Crystal, Space group, System, Functional, "Energy gap Eg of the band structure used, at the HSE06+SOC level [eV]"
Na2GaAlSn4, #4, "temperature: 900, bands: hse06, carriers: electrons, doping: 19", r²SCAN's bands fitted to HSE06's (with spin-orbit coupling), 0.65
Cu2AgSnP7, #11, "temperature: 600, bands: hse06, carriers: electrons, doping: 19", r²SCAN's bands fitted to HSE06's (with spin-orbit coupling), 1.13
NaBiTeSe, R3m, "temperature: 300, bands: hse06, carriers: holes, doping: 19", r²SCAN's bands fitted to HSE06's (with spin-orbit coupling), 0.93
BaTlBi, #156, "temperature: 300, bands: hse06, carriers: holes, doping: 19", r²SCAN's bands fitted to HSE06's (with spin-orbit coupling), 0.19